Task: estimate the SevenNet-l3i5 (machine-learned potential) result for 6H-carborundum (+1.8% shear deformation between [11-20] and [0001]).
Answer: energy relative to the unstrained cell 1.136 meV/atom and shear stress 1.925 GPa

Task: estimate the BLYP result for B2NP in P3m1 (+0.5% uniaxial strain along [1-100]).
Answer: energy relative to the unstrained cell 0.213 meV/atom and uniaxial stress, positive in tension 1.676 GPa